DFT results

At the r2SCAN+rVV10//rev-vdW-DF2 level, CH3N(CH3)CH2CHNCH3 on Ni/Si-terminated NiSi(111) (remark: the same calculation in rev-vdW-DF2 missed its lab check) shows an adsorption energy ΔE_ads (exothermic negative) of -3.11 eV and a formation energy referenced to gas-phase CH4, NH3 and H2 of 3.66 eV.
At the HSE06 (relaxed in HSE06) + transition-state theory with r2SCAN prefactors level, interstitial H in amorphous InGaZnO4 of low density (4.75 g/cm³) (mean over sites) (remark: a learned potential made the glass; not checked against measurements) shows a base-10 logarithm of the transition-state-theory rate (per second) of the lowest-barrier proton migration step to another O, q = +1, 100 °C of 3.8, a base-10 logarithm of the transition-state-theory rate (per second) of the lowest-barrier proton migration step to another O, q = +1, 250 °C of 6.2 and a base-10 logarithm of the transition-state-theory rate (per second) of the lowest-barrier proton migration step to another O, q = +1, 400 °C of 7.7.
At the r2SCAN+rVV10 level, perovskite SrTiO3 with 1 Sc_Ti and 1 Ta_Ti substitutions in 8 formula units (most stable arrangement identified, P1 cell fully relaxed at 0 GPa) (remark: not checked against measurements; functionals give different space groups) shows a mean Sc–X distance (X = bonded atom) of 2.062 angstrom, a shortest Sc bond length of 2.050 angstrom, a Sc effective coordination number of 6, a maximum deviation of scandium from its ideal crystallographic position of 0.02 angstrom and a maximum deviation of oxygen from its ideal crystallographic position of 0.37 angstrom.
At the r2SCAN ΔSCF on r2SCAN+rVV10 geometries level, an O atom (bonded to C, and to 2 Mo of the surface) of intact adsorbed acetylacetone (enol) on Mo(110) with one threefold-site O atom per two top-layer Mo atoms (2×1 periodicity) (coverage 0.89 × 10¹⁴ cm⁻²) (remark: its lab check passed, but had no case like this; at best metastable, as a reacted form is lower) shows an O 1s core-level binding energy relative to EF (calibrated against one experimental peak) of 532.08 eV.
At the LAK + Boltzmann transport level, Si-terminated fluorite-type CoSi2(100) with one C adatom per surface cell (simulation cell covering 113 Å² of surface) (remark: the same calculation in r2SCAN missed its lab check on pure metals; the bare face reconstructs in this cell; includes a change of the whole surface's reconstruction) shows a surface diffuseness 1 − p (0 = fully specular) of 0.563, a resistivity increase due to surface scattering times film thickness, per surface, for thick films of 9.17 μΩ cm nm, a cross section for diffuse scattering per defect of -8.8 Å² and an added resistivity × thickness versus the clean surface, scaled to one defect per nm² of -1.43 μΩ cm nm.
According to RPBE ΔSCF on r2SCAN+rVV10 geometries, an N atom (bonded to 2 C and Ta; N-C 1.45 to 1.47 Å, N-Ta 2.06 Å) of intact adsorbed Ta(NMe2)5 on bare Ir(111) slab (coverage 0.98 × 10¹⁴ cm⁻²) (remark: its lab check passed, but had no case like this; partly dissociated, with a bond stretched by over 18%) has a N 1s core-level binding energy relative to EF (calibrated against one experimental peak) of 397.76 eV.
At the LAK on r2SCAN geometries level, an O atom (bonded to 3 In and 1 Ga; to 3 In without the defect; 3.12 Å from the defect) at an O vacancy holding one H (charge -1; as H on metal; the missing O was bonded to 3 In and 1 Ga; nearest metals Ga at 1.6 Å, In at 2.2 Å, In at 2.4 Å, In at 2.5 Å and Ga at 3.4 Å) in amorphous In-Ga-Zn oxide (In:Ga:Zn = 2:1:2) (remark: such values missed their lab check; a learned potential made the glass; it may ionize in a larger cell; metals trap two of the electrons, and in HSE06 such forms are almost never as stable as charge +1; includes a lasting rearrangement of the glass) shows a ¹⁷O QCC (C_Q) of 3.35 MHz.
According to r2SCAN ΔSCF on r2SCAN+rVV10 geometries, a C atom (in a molecule with no bond to the surface; bonded to H, C and N; one of 2 alike) of intact adsorbed imidazole on α-cristobalite SiO2(101) surface with 4.9 single silanol groups per nm² (coverage 0.61 × 10¹⁴ cm⁻²) (remark: not checked against measurements) has a core-level C 1s binding-energy shift (relative to C bonded to H, C and N in gaseous imidazole, 1.37 and 1.37 Å from its heavy neighbours) of -0.05 eV, an initial-state part of the C 1s shift (relative to C bonded to H, C and N in gaseous imidazole, 1.37 and 1.37 Å from its heavy neighbours) of 0.72 eV and a final-state (screening) part of the C 1s shift (relative to C bonded to H, C and N in gaseous imidazole, 1.37 and 1.37 Å from its heavy neighbours) of -0.77 eV.